the gas-phase dissociative electron attachment e⁻ + WO2Cl → WOCl + O⁻ was studied in r²SCAN-D4//ωB97X-D3(BJ) (remark: not checked against measurements), where its thermodynamic threshold (T = 0 K) equals 5.84 eV. Within PBE0-D3(BJ)//ωB97X-D3(BJ), the gas-phase dissociative electron attachment e⁻ + SiMe(OMe)2 → SiMe(OMe)⁻ + OCH3 (remark: not checked against measurements) is found to have a thermodynamic threshold (T = 0 K) of 3.07 eV.